Simulation summary

NaAgGa2S4 [I-4, no. 82]
functional: PBEsol
CBM effective mass: 0.19 m₀

YInNb2O8 [P2, no. 3]
functional: LDA
CBM effective mass: 1.85 m₀